DFT results

crystal & case & theory & remark & threshold recoil energy [eV] & threshold recoil energy / frozen-atom removal energy \\
\hline
(101) face of low-cristobalite SiO$_{2}$ carrying 4.9 F atoms per nm² & recoil ejection of SiF from the surface, kick 25° from the outward normal at a random open azimuth to the group SiF as a whole, which has 3 Si-O bonds to the surface and whose Si lies 1.45 Å below the highest atom, 1.63 nm² cell at 0 K & r²SCAN molecular dynamics & not checked against measurements; the threshold for a recoil of one of its atoms alone could be quite different & 22.5 & 1.40 \\
clean Ru(0001) surface after addition of 5.3 O/nm² & recoil ejection of Ru from the surface, θ = 0° kick along the outward normal to Ru, anchored by 9 Ru-Ru and 2 Ru-O bonds, 1.21 Å below the highest atom, 0.76 nm² cell, 0 K & r²SCAN molecular dynamics & this method missed its lab check on differences between elements' cohesive energies; it probably has to squeeze past another atom & 10.9 & 1.25 \\
initially clean TiN(100) in which N is replaced by 3 Cl, 2.8 per square nanometre & recoil ejection of N from the surface, outward normal impulse on the nitrogen atom, bound to the surface via 4 titanium neighbors and recessed 2.65 Å from the highest atom, 0.71 nm² simulation cell at 0 K & r²SCAN molecular dynamics & not checked against measurements; it passes close to another atom & 11.5 & 1.40 \\
initially bare monoclinic HfO2(-111), then modified (added HCl: 0.8 per nm²) & recoil ejection of Cl from the surface, kick along the outward normal to the Cl atom, which has 3 Cl-Hf bonds to the surface and is outermost, 1.31 nm² cell at 0 K & r²SCAN molecular dynamics & not checked against measurements; it probably comes clear as an ion, and the cost of making it neutral is counted & 6.06 & 1.10 \\